[r2SCAN+U shifted to the HSE06 gap] RhFeCoO4 in P4122: refractive index perpendicular to the c axis at 589 nm = 2.55, refractive index along the c axis at 589 nm = 2.57 [measured: RhFeCoO4 (spinel, Fd-3m): refractive index 3 (ceramic, approximate, visible to near infrared, Kramers-Kronig of reflectance)]
[r2SCAN+U shifted to the HSE06 gap] Co2Ba3O8 in R-3m: refractive index perpendicular to the c axis at 589 nm = 2.32, refractive index along the c axis at 589 nm = 2.33
[r2SCAN+rVV10 shifted to the HSE06 gap] In2S3 in Cm: a-axis refractive index at 589 nm = 2.83, refractive index at 589 nm for light polarized along b = 2.87, index of refraction at 589 nm for light polarized perpendicular to the ab-plane = 3.02 [measured: In2S3 (γ, P-3m1): refractive index 2.84 (300 K, Sb-doped)]
[r2SCAN shifted to the HSE06 gap] WBaN3 in P1: n(589 nm) at 28° from the b axis = 2.41, refractive index at 589 nm in a direction 20° from the a axis = 2.60, refractive index at 589 nm at 21° to the c axis = 3.57
[r2SCAN+U shifted to the HSE06 gap] PdCeCsCl6 in C2: refractive index at 589 nm in a direction 38° from the a axis = 1.63, refractive index at 589 nm for light polarized along b = 1.78, refractive index at 589 nm at 48° to the c axis = 1.79
[r2SCAN shifted to the HSE06 gap] delta-MgB2H8: refractive index perpendicular to the c axis at 589 nm = 1.63, refractive index along the c axis at 589 nm = 1.62
[r2SCAN shifted to the HSE06 gap] Cu(PF6)F in Imma: a-axis refractive index at 589 nm = 1.42, refractive index at 589 nm for light polarized along b = 1.36, refractive index along the c axis at 589 nm = 1.37
[r2SCAN+rVV10 shifted to the HSE06 gap] C6H8KN5O2 in C2/c: refractive index at 589 nm at 11° to the c axis = 1.47, refractive index at 589 nm in a direction 15° from the a axis = 1.80, refractive index at 589 nm for light polarized along b = 1.92
[r2SCAN shifted to the HSE06 gap] Np3CeO8 in Cmmm: a-axis refractive index at 589 nm = 3.56, refractive index at 589 nm for light polarized along b = 3.59, refractive index along the c axis at 589 nm = 2.97
[r2SCAN shifted to the HSE06 gap] KNaO2H2 in I4/mcm: refractive index perpendicular to the c axis at 589 nm = 1.53, refractive index along the c axis at 589 nm = 1.51
[r2SCAN shifted to the HSE06 gap] Tl3HSe2O8 in C2/m: RI at 589 nm (close to the ab-plane normal) = 1.92, refractive index at 589 nm for light polarized along b = 1.96, refractive index at 589 nm in a direction 6° from the a axis = 1.99
[r2SCAN+rVV10 shifted to the HSE06 gap] C5H6Br2S5 in P-1: refractive index at 589 nm in a direction 3° from the a axis = 1.77, RI at 589 nm (close to the ab-plane normal) = 2.49, n(589 nm) at 9° from the b axis = 2.78